[RPBE] Ni occupying Ru sites at a symmetric tilt boundary in CsCl-type RuAl (Σ = 5, boundary plane (310), tilt axis [001]), with 1.18 solute atoms per square nanometre (remark: not checked against measurements; the solute's site lies off the boundary plane): energy of segregation from the same kind of site in bulk RuAl to the most stable site (negative if bound) = 0.15 eV